4H-CSi (space group P63mc), scandium atom occupying a carbon lattice site, Sc_C(h) in 4H, charge state +3, 2 unpaired e⁻, off-center relaxation into an interstitial–vacancy-pair-like geometry / PBEsol (remark: from a small supercell, whose images affect the defect strongly) / on-site force constant of Sc along the softest direction 15.4 eV/Å² / intermediate principal on-site spring constant k_mid of scandium 24.4 eV/Å² / on-site force constant of Sc along the stiffest direction 26.6 eV/Å²